First-principles data

NbO5Ta in Cmmm, orthorhombic was studied in PBE0@PBE, where its calculated band gap equals 3.80 eV.
Within DFT-PBEsol, ordered Si0.5Ge0.5 in P6_3/mmc, hexagonal is found to have a bulk modulus of 82 GPa.
Na2O6SnW in R-3, rhombohedral was studied in LAK, where its hole mass (harmonic mean over directions) equals 3.537 m_e.
Within MEAM (force field), Co3Mn in P4/mmm, tetragonal is found to have a bulk modulus of 185 GPa.